Simulation summary

Formula & System & Theory & Remark & Result \\
\hline
a-HfO$_2$ (6.7 OH/nm²) & reaction Hf(NMe2)4 → HfC8H24N4(H)* (in which the surface's O-H bond parts, with what it took from the surface in brackets; Hf(NMe2)4 = tetrakis(dimethylamido)hafnium) at a full inhibitor layer of pinacolborane (bound by HBpin + H* → BC6H12O2* + H2; 3.3 per nm²), less one molecule per cell,, 1.19 nm² cell & ωB97M-V//r2SCAN+rVV10 & not checked against measurements; one patch of a glass that a learned potential made & reaction energy (from the separated reactants to the adsorbed products) -0.71 eV \\
α-cristobalite SiO2(101) with 4.9 Si-H per nm² & reaction Mo(PhEt)2 → Mo(PhEt)* + PhEt (Mo(PhEt)2 = bis(ethylbenzene)molybdenum), 1.63 nm² cell, gas at 10 Pa & transition-state theory on r2SCAN+rVV10 & this method missed its lab check on sticking probabilities; a lower path may exist; from a constrained structure, not a true saddle; with estimated vibrations & log10 of the net rate per site in s⁻¹, ignoring competing reactions (150 °C) -24.1; log10 of the net rate per site in s⁻¹, ignoring competing reactions (250 °C) -19.6; log10 of the net rate per site in s⁻¹, ignoring competing reactions (350 °C) -16.5; log10 of the net rate per site in s⁻¹, ignoring competing reactions (450 °C) -14.2 \\
bare TiN(100) & reaction [C2H5S]* + Ru(EtCp)2 → EtCp* + [C2H5S]Ru(EtCp) (Ru(EtCp)2 = bis(ethylcyclopentadienyl)ruthenium) at a full inhibitor layer of ethanethiol (bound by EtSH → C2H5S* + ½ H2; 5.0 per nm²), less one molecule per cell,, 1.78 nm² cell & optB88-vdW//r2SCAN+rVV10 & not checked against measurements; from a constrained structure, not a true saddle & transition-state energy (relative to the separated reactants) 1.12 eV; activation barrier (from the adsorbed state) 2.29 eV \\
bare tungsten(110) & reaction HfCl4 → HfCl3* + Cl* at a full inhibitor layer of imidazole (bound by imidazole → C3H3N2* + ½ H2; 6.1 per nm²), 1.48 nm² cell, gas at 10 Pa & transition-state theory on r2SCAN+rVV10 & not checked against measurements; the inhibitors move aside, over an unknown barrier; with estimated vibrations & log10 of the prefactor of the reaction from the adsorbed state in s⁻¹ (250 °C) 13.1; log10 of the rate constant of the reaction from the adsorbed state in s⁻¹ (250 °C) -2.2 \\